First-principles data

When the band of the symmetric Mo-Si stretch of SiH bonded to three Mo (one mode per cell) at the reacting site after the step SiH3(NiPr2) → SiH3* + NiPr2* on clean Mo(110) surface (cell area 1.1 nm²) is calculated with rev-vdW-DF2 (remark: such values missed their lab check in r2SCAN+rVV10; the product may have lower forms), the harmonic wavenumber is 356 cm^-1.
We ran PBEsol on the band of the bend of OH bonded to Si (mixed with the Si-O stretch of OH bonded to Si; 2 modes per cell) at the reacting site after the step O-HfI3* + H2O → O-HfI2(OH)* + HI (earlier: HfI4 binds at O-H and loses I as HI) on α-cristobalite SiO$_{2}$(101) with a single-silanol density of 4.9 nm⁻² (cell area 1.6 nm²) (remark: such values missed their lab check in r2SCAN+rVV10; the product may have lower forms) and found that its harmonic vibrational frequency (intensity-weighted average) is 900 cm^-1.
We ran PBEsol on the band of the skeletal bend at C bonded to Co, Ir and O (mixed with the symmetric Co-C stretch of CH bonded to two C and Co; skeletal bend at Ir bonded to C, Co and 9 Ir; the 3rd highest in wavenumber of 3 such; one mode per cell) at the reacting site after the step CoCp(CO)2 → Co(C5H5)(CO)* + CO* on clean Ir(111) surface (cell area 1.0 nm²) (remark: such values missed their lab check in r2SCAN+rVV10; the product may have lower forms) and found that its harmonic wavenumber is 416 cm^-1.
When the band of the N-H stretch of hydrogen-bonded NH bonded to two Si (2 modes per cell) on amorphous Si3N4 with 4.3 F and 4.3 NH per nm² (1.2 nm² cell) is calculated with rev-vdW-DF2 (remark: such values missed their lab check in r2SCAN+rVV10; one small patch, and a learned potential made the glass), the harmonic vibrational frequency (intensity-weighted average) is 3409 cm^-1.
We ran rev-vdW-DF2 on the band of the symmetric Si-C stretch of CH3 bonded to Si (mixed with the Al-O stretch of O bonded to three Al and Si; one mode per cell) at the reacting site after the step SiMe3Cl → SiMe3* + Cl* on adsorbate-free (0001) surface of the α polymorph of Al$_{2}$O$_{3}$ (cell area 1.4 nm²) (remark: such values missed their lab check in r2SCAN+rVV10; other bonds also changed, which the equation doesn't show; the product may have lower forms; less sure, as it couples to atoms that were held) and found that its harmonic wavenumber is 622 cm^-1.
When the W$_{Hf}$–H$_{i}$ center in monoclinic HfO$_{2}$ (P2$_{1}$/c, monoclinic) (charge 0, C1 symmetry, local vibrational mode: the highest of 3, mainly a stretch of W-H) is calculated with HSE06 at r2SCAN's lattice, the harmonic wavenumber is 2181 cm^-1.
When the F$_{S}$–N$_{S}$ center in molybdenite (MoS$_{2}$) (P6$_{3}$/mmc, hexagonal) (2H polytype, at the measured lattice, charge 0, C3v symmetry, local vibrational mode: the highest of 3) is calculated with r2SCAN, the harmonic wavenumber is 614 cm^-1 and the ν̃_harm (¹⁴N → ¹⁵N at the defect's N) is 598 cm^-1.
When the band of the antisymmetric deformation of CH3 bonded to Si (2 modes per cell) at the reacting site after the step SiH3CH3(g) → SiH3* + CH3* (at the two atoms of one dimer (bare Si and bare Ge)) on H/Si(001)-(2×1) (fully covered apart from the reacting sites) (cell area 2.4 nm²) is calculated with rev-vdW-DF2 (remark: the product may have lower forms), the harmonic vibrational frequency (intensity-weighted average) is 1396 cm^-1.
We ran r2SCAN+rVV10 on the band of the bend of OH bonded to three La (the highest in wavenumber of 3 such; one mode per cell) at the reacting site after the step O-HfCl3* + H2O → O-HfCl2(OH)* + HCl (earlier: HfCl4 binds at O-H and loses Cl as HCl) on hydroxylated hexagonal La2O3(0001), with 10.0 OH per nm² (1.2 nm² cell) (remark: such values missed their lab check in r2SCAN+rVV10; one of several forms of this termination; the product may have lower forms) and found that its harmonic wavenumber is 702 cm^-1 and its harmonic wavenumber after deuteration (H → D) is 510 cm^-1.
When Li on Ga's site next to Sn on Ga's site in wurtzite GaN (P63mc) (charge -1, Cs symmetry, local vibrational mode: the highest of 9, mostly of atoms other than the defect's Li) is calculated with HSE06 at r2SCAN's lattice (remark: may lie within the host's longitudinal optical band), the harmonic wavenumber is 771 cm^-1.
We ran HSE06 at r2SCAN's lattice on the Mg$_{Si}$–V$_{C}$ center in 4H-CSi (4H polytype, charge -1, Cs symmetry, local vibrational mode: the highest of 3, mostly of atoms other than the defect's Mg, in a phonon gap) (remark: its lab check passed, but had no case like this) and found that its harmonic wavenumber is 704 cm^-1.
We ran rev-vdW-DF2 on the band of the symmetric Ru-C stretch of CH3 bonded to three Ru (one mode per cell) at the reacting site after the step InMe3 → InMe2* + Me* on clean Ru(0001) surface (cell area 1.0 nm²) (remark: such values missed their lab check in r2SCAN+rVV10; the product may have lower forms) and found that its harmonic wavenumber is 381 cm^-1.
When the As$_{B}$–H$_{i}$ center in cubic AsB (F-43m, cubic) (charge +1, C3v symmetry, local vibrational mode: the 2nd highest of 2, a bend or wag of H across its bond to As, 2-fold degenerate) is calculated with HSE06 at r2SCAN's lattice (remark: the cell may be too small), the harmonic vibrational frequency (64-site supercell, single k-point) is 1154 cm^-1.
When the Ag$_{Zn}$–H$_{i}$ center in zinc-blende SZn (charge 0, C3v symmetry, local vibrational mode: the 3rd highest of 4, mostly of atoms other than the defect's H, 2-fold degenerate, in a phonon gap) is calculated with RPBE at r2SCAN's lattice (remark: its lab check passed, but had no case like this), the harmonic vibrational frequency (64-site supercell, single k-point) is 266 cm^-1.
When the Na$_{Zn}$–Si$_{Zn}$ center in wurtzite OZn (charge +1, C1 symmetry, local vibrational mode: the 3rd highest of 4) is calculated with r2SCAN (remark: its lab check passed, but had no case like this), the harmonic wavenumber is 816 cm^-1 and the harmonic vibrational frequency with silicon-30 substituted for the defect's silicon-28 atom is 804 cm^-1.
When the B$_{Ga}$–H$_{i}$ center in ZB AsGa (charge +1, Cs symmetry, local vibrational mode: the 5th highest of 6, shared by the defect's B and H) is calculated with r2SCAN (remark: the structure may be metastable in r2SCAN), the harmonic wavenumber is 471 cm^-1, the harmonic frequency with the defect's H replaced by D is 387 cm^-1 and the harmonic vibrational frequency with the defect's ¹¹B replaced by ¹⁰B is 484 cm^-1.